Crystal  System  Theory  Remark  Activation energy in the easiest direction minus the bulk value [eV]  Ea,gb(min) − Ea,bulk + ΔE_seg [eV]
Bi transport along the coincidence interface of Rh(111) with SiO2(0001) (α-quartz, O-terminated)  matched at 13:4 surface cells, rotated by 13.9°, SiO2 strained by -1.5% and -1.5%  r2SCAN  this method missed its lab check; an idealized interface; metastable, as the host can rebuild around the defect; the defect probably lies lower away from the interface; may depend on the cell's width  -0.57  -2.41
Ru diffusion along the Cu(111)/Ti(0001) coincidence interface  matched at 4:3 surface cells, rotated by 30°, Ti strained by -0.6% and -0.6%  r2SCAN  this method missed its lab check; an idealized interface; metastable, as the host can rebuild around the defect; the defect probably lies lower away from the interface  -0.80  -1.97
Cu diffusion along the coincidence interface of Ru(0001) with bcc Ta(110)  matched at 6:5 surface cells, rotated by 19.5°, Ta strained by 0.2% and -1.8%  PBEsol  the same calculation in r2SCAN missed its lab check; an idealized interface; metastable, as the host can rebuild around the defect; may depend on the cell's width  -1.35  -1.88
Mg diffusion along the Σ7 (321)[-111] symmetric tilt grain boundary in fcc Al  -  r2SCAN  this method missed its lab check; may depend on the cell's width  -0.20  -0.59
Si diffusion along the Σ3 (112)[1-10] symmetric tilt grain boundary in fcc Ir  -  RPBE  the same calculation in r2SCAN missed its lab check; may depend on the cell's width  -0.88  -1.36
interphase-boundary diffusion of F along coincidence-matched Rh(111)/Al-terminated α-Al2O3(0001)  matched at 3:1 surface cells, rotated by 30°, Al2O3 strained by -2.2% and -2.2%  RPBE  the same calculation in r2SCAN missed its lab check; an idealized interface; some host atoms leave their sites in the lowest form; the cell's two interfaces act on each other across the thin layer  -0.29  -2.97
Ga diffusion along the Σ5 (210)[001] symmetric tilt grain boundary in fcc Cu  -  r2SCAN  this method missed its lab check; may depend on the cell's width  -1.04  -1.23